Pa2F9 (space group I-43m)
functional: r²SCAN
sizes of spin moments (with spin-orbit coupling, Pa): 0.31 μB

K2Ni2US4 (space group C2/m)
functional: r²SCAN
sizes of spin moments (with spin-orbit coupling, Ni): 0.76 μB
sizes of spin moments (with spin-orbit coupling, U): 1.50 μB
net spin moment (with spin-orbit coupling): 0.09 μB per formula unit

Cs4BaNp3O12 (space group Im-3m)
functional: r2SCAN+U
sizes of spin moments (with spin-orbit coupling, Np): 0.89 μB

Pd2PtAu (space group R3m)
functional: r²SCAN
sizes of spin moments (with spin-orbit coupling, Pd): 0.17 μB
sizes of spin moments (with spin-orbit coupling, Pt): 0.18 μB
net spin moment (with spin-orbit coupling): 0.50 μB per formula unit

Ba2RhPt3In4 (space group P-4m2)
functional: r²SCAN
sizes of spin moments (with spin-orbit coupling, Rh): 0.22 μB
net spin moment (with spin-orbit coupling): 0.29 μB per formula unit

Hf2Mn3Fe (space group R-3m)
functional: r²SCAN
sizes of spin moments (with spin-orbit coupling, Fe): 2.23 μB

Na3Ca2WO6 (space group C2/m)
functional: r2SCAN+U
sizes of spin moments (with spin-orbit coupling, W): 0.42 μB

AgCuHgF6 (space group P42nm)
functional: r²SCAN
sizes of spin moments (with spin-orbit coupling, Ag): 0.27 μB
sizes of spin moments (with spin-orbit coupling, Cu): 1.05 μB
net spin moment (with spin-orbit coupling): 1.99 μB per formula unit

MgPaUO6 (space group P-31c)
functional: r²SCAN
sizes of spin moments (with spin-orbit coupling, U): 0.83 μB
net spin moment (with spin-orbit coupling): 0.94 μB per formula unit

MnPt3 (space group Cmmm)
functional: r²SCAN
sizes of spin moments (with spin-orbit coupling, Mn): 4.12 μB

KLiPaS3 (space group Cmcm)
functional: r²SCAN
sizes of spin moments (with spin-orbit coupling, Pa): 0.86 μB

AgAuF3 (space group Pmmn)
functional: r²SCAN
sizes of spin moments (with spin-orbit coupling, Au): 0.21 μB